Computed values

At the r2SCAN+rVV10 level, La2AuIn3 (Pmm2) shows a mean atomic volume of 27 Å³ per atom.

At the r2SCAN, from the Fermi surface level, CaNi2Si2 (I4/mmm) shows a mean plasma frequency of 5.46 eV.

According to r2SCAN meta-GGA, calcium zinc arsenide (Ca2Zn2As3) (#12) (elements: metals) (remark: another defect is cheaper) has a ΔE for the lowest-energy site swap of two unlike atoms of 2.11 eV.

According to r2SCAN+U, BaAg2MnV2O8 (P-3) (remark: the magnetic order is undecided) has a net magnetic moment μ of 0.4 μB/atom.